Computed values

r2SCAN with HSE06 band edges predicts that C incorporated on the Sb sublattice (C<sub>Sb</sub>) in CaCuSb (P6<sub>3</sub>/mmc) (growth conditions most conducive to defect formation) has an energy of formation for net charge 0 with the electron chemical potential at the VBM of 2.75 eV and an energy of formation for net charge -1 with the electron chemical potential at the VBM of 2.75 eV.
r2SCAN+rVV10 with HSE06 band edges predicts that Mn incorporated on the W sublattice (Mn<sub>W</sub>) in W<sub>2</sub>MoSe<sub>2</sub>S<sub>4</sub> (P-6m2) has an emission linewidth at 300 K for hole capture by the -1 charge state of 0.17 eV.